Calculated properties

formula	symmetry	case	functional	remark	result
amorphous In-Ga-Zn oxide (In:Ga:Zn = 2:1:2)	-	In atom (bonded to 4 O; 3.77 Å from the defect) at an O vacancy with one H 2.2 Å away (charge -1; as H on metal; the missing O was bonded to 1 In and 3 Zn; the metals nearest to the vacant site are Zn at 1.5 Å, In at 1.9 Å, Zn at 2.4 Å, Zn at 2.5 Å and Zn at 3.7 Å)	LAK on r2SCAN geometries	such values missed their lab check, which had only other elements; a learned potential made the glass; metals trap two of the electrons, and in HSE06 such forms are almost never as stable as charge +1	nuclear quadrupole interaction constant C_Q(¹¹⁵In) -241 MHz
reaction Co(tmeda)Cl2* → Co(CH3N(CH3)CH2CHN(CH3)CH3)Cl2* + H* on Si-terminated CoSi2(111) precovered with 6.1 Co per nm²	-	1.49 nm² cell, tmeda: tetramethylethylenediamine	harmonic transition-state theory on r2SCAN+rVV10//rev-vdW-DF2	the same calculation in rev-vdW-DF2 missed its lab check on clean surfaces' barriers; an adsorbed state may be short-lived; the barrier may be too high, as the path starts above the reactants' lowest state; may be too fast, as any rise to the separated fragments isn't counted	log₁₀ of the forward rate constant k<sub>f</sub> (s⁻¹) at 200 °C -3.1; log₁₀ of the forward rate constant k<sub>f</sub> (s⁻¹) at 300 °C -0.5; log₁₀ of the forward rate constant k<sub>f</sub> (s⁻¹) at 400 °C 1.3
N on Si's site near the interface of SiO2 on Si(001)	-	1.5 Å into the Si from interface 2, at a site bonded to 2 O + 2 Si	HSE06	one site in one model; a nearby site is lower; a lower state of another sort isn't counted; includes a wider rearrangement of the stack; its rebonding leaves an atom further out short of a bond; this method missed its lab check	spacing of the (q/q−1) and (q+1/q) charge transition levels, U_eff = ε(q/q−1) − ε(q+1/q), at q = 0 0.46 eV; spacing of the (q/q−1) and (q+1/q) charge transition levels, U_eff = ε(q/q−1) − ε(q+1/q), at q = -1 3.69 eV; spacing of the (q/q−1) and (q+1/q) charge transition levels, U_eff = ε(q/q−1) − ε(q+1/q), at q = -2 -2.63 eV
Ti2N	P42/mnm	B migration by the interstitial mechanism, in the fastest direction, along [001], under 1 bar each of B2H6 and H2, as if the solution stayed dilute and no compound formed	r2SCAN + harmonic transition-state theory	not checked against measurements; one saddle of the network is mostly a move of host atoms, with an assumed prefactor; beyond the dilute limit, so only a formal value	log10 permeability in atoms/(m·s) at 100 °C 13.5; log10 permeability in atoms/(m·s) at 400 °C 19.7; log10 permeability in atoms/(m·s) at 800 °C 22.6
CH<sub>3</sub>OH(a) → CH<sub>3</sub>O(a) + H(a) on Ru(10-15) precovered with 1.2 2,4-dimethylpentadienyl/nm²	-	1.69 nm² cell, dmpd: 2,4-dimethylpentadienyl	rev-vdW-DF2	-	breaking O-H bond distance at the TS 1.32 Å; TS imaginary mode frequency with a frozen slab (absolute value) 1264 cm^-1; net adsorbate charge at the transition state from Bader analysis -0.32 e; ZPE(TS) − ZPE(reactant state) -0.21 eV
β-gallium(III) oxide	-	S replacing O next to Zn replacing Ga (SO–ZnGa), charge 0, spin 1/2, on the Ga site with 4 O at a mean 1.84 Å and the O site with 3 Ga at a mean 1.91 Å, about Cs symmetry, nucleus: O with 2 Ga at 1.81 to 1.87 Å and 1 Zn at 1.87 Å, 3.02 Å from the atom with the most spin, mean of 2 alike	HSE06	this charge is never the stable one	N<sub>p</sub>↑ − N<sub>p</sub>↓ in the atom's PAW sphere 0.032 electrons
an SnS-type monolayer of Ge2SSe (Ge and S above, Ge and Se below)	-	relaxed from a polar start	LDA	not checked against measurements	mean effective charge of a metal cation over its polar off-centre shift 5.4 e
4H-silicon carbide	P6<sub>3</sub>mc, No. 186	As replacing Si next to Be replacing Si (AsSi–BeSi), 4H polytype, charge 0, spin 1/2, on the hexagonal site of Si and the quasi-cubic site of Si, about C1 symmetry, nucleus: C with 3 Si at 1.86 Å, with the most spin	DD-PBE0 on HSE06 geometries	-	isotropic HFCC for ¹³C 60.6 MHz; dipolar ¹³C hyperfine coupling constant T (A∥ = a<sub>iso</sub> + 2T) 49.1 MHz; spin-up minus spin-down electron count in the atom's Voronoi cell 0.529 electrons
nitrogen incorporated in place of oxygen in an amorphous oxide of In, Ga and Zn in the atomic ratio 1:2:1	-	O site originally coordinated by two Ga (1.82, 1.87 Å) and one In (2.08 Å), Fermi level at the CBM, referenced to ½N<sub>2</sub> and ½O<sub>2</sub>	HSE06 (relaxed in HSE06)	a learned potential made the glass; not checked against measurements, and a related check on crystals missed; one site in one model; includes a lasting rearrangement of the glass	defect formation energy E^f[X^q] for q = +1 5.92 eV
hydroxylated (0001) surface of α-Al<sub>2</sub>O<sub>3</sub> with a bridging OH density of 15.3 nm⁻²	-	O atom (bonded to W; accepting an H bond from O) of intact adsorbed WOCl4, coverage = 0.73/nm2	r2SCAN ΔSCF on r2SCAN+rVV10 geometries	not checked against measurements; a bond of the surface opens; less sure, as electrons probably drifted into a level that the hole pulls down	ΔBE(O 1s) vs. O bonded to W in WOCl<sub>4</sub>(g) -3.22 eV; core-hole screening part of the O 1s CLS relative to O bonded to W in an isolated WOCl<sub>4</sub> molecule -1.18 eV
Ge substituting for Ti in amorphous Ru<sub>50</sub>Ti<sub>50</sub>	-	site-averaged	r²SCAN	not checked against measurements; a learned potential made the glass; only 1 site gave a value; sites were chosen for an easy hop of the host's atom	attractive interaction energy with a neighbouring Ti vacancy (negative if repulsive) 0.27 eV; barrier to jump into a neighbouring Ti vacancy 0.99 eV
hydroxylated monoclinic HfO2(-111), with 2.3 terminal OH and 2.3 bridging OH per nm²	-	band of the Hf-O stretch of OH bonded to Hf and In (mixed with the symmetric In-C stretch of CH3 bonded to In; In-O stretch of OH bonded to Hf and In; one mode per cell) at the reacting site after the step O-H* + InMe3 → O-InMe2* + CH4, 1.3 nm² cell	r2SCAN+rVV10	not checked against measurements; noisy force constants; the product may have lower forms; less sure, as it couples to atoms that were held	IR intensity per cell with the field normal to the surface 7.0 km/mol
Mn at the (221)[1-10] Σ9 STGB of fcc Rh	-	substitutional at Rh site, 4.62 solute atoms/nm²	r2SCAN + Landauer transport	this method missed its lab check on pure metals' clean boundaries; what a magnetic solute adds depends strongly on the functional; may not be converged	added area-specific resistance vs. the undoped boundary 0.177 fΩ m²; area-specific resistance 0.581 fΩ m²; average electron reflection coefficient 56.7 %; areal Landauer conductance 0.9760 ×10¹⁵ S/m²
rutile stannic oxide	-	Ni replacing Sn (NiSn), net magnetization 1 μB (q = +1), 0 μB (q = 0)	HSE06	such values missed their lab check	effective phonon energy at charge +1, +1/0 configuration coordinate 27 meV; E(q = 0, R<sub>eq</sub> of q = +1) − E(q = 0, R<sub>eq</sub> of q = 0) 1.08 eV; HR factor, q = 0, starting at the q = +1 geometry 28; effective phonon energy at charge 0, +1/0 configuration coordinate 32 meV; photoluminescence linewidth at 0 K for recombination of a conduction-band electron with the defect in charge state +1 0.50 eV
bare Cu(110)	-	ordered monolayer of the carboxylic acid C13H26O2 (R-COOH → RCOO* + ½ H2, R = dodecyl), 3.72 molecules per nm², 1 per cell	BEEF-vdW on rev-vdW-DF2 geometries	this kind of calculation missed its lab check; such changes were mostly too negative; a thicker slab binds a little more weakly	work function shift ΔΦ on coating -0.14 eV
HfZrO4	Pc	N on O's site next to Si on Hf's site, polar orthorhombic phase, Hf and Zr in alternate (001) planes, charge 0, spin 1/2, on the O site with 2 Hf and 1 Zr at a mean 2.11 Å, about C1 symmetry, nucleus: Zr with 6 O at 2.11 to 2.31 Å and 1 N at 2.32 Å, 2.32 Å from the atom with the most spin	PBEsol on HSE06 geometries	this charge is never the stable one	C<sub>Q</sub>(⁹¹Zr) -30.0 MHz; spin-up minus spin-down electron count in the atom's Voronoi cell -0.005 electrons